{"compound": "hydroxylated (101) surface of α-cristobalite SiO₂, 4.9 OH nm⁻², all single silanols", "system": "reaction O-WCl4* + Si2H6 → O-WHCl3* + SiH2(SiH3)Cl (ligand swap with a co-reactant; following O-H* + WCl5 → O-WCl4* + HCl; the grafted W is bonded to one O and one OH of the surface), 1.63 nm² cell", "method": "rev-vdW-DF2//r2SCAN+rVV10", "remark": "not checked against measurements; the reference surface relaxed to a lower form", "barrier height referenced to the adsorbed state [eV]": 0.90, "transition-state energy relative to the separated reactants [eV]": 0.56, "barrier for the back reaction of the adsorbed products [eV]": 0.66, "overall energy barrier including desorption (largest rise from any state to a later one) [eV]": 0.90}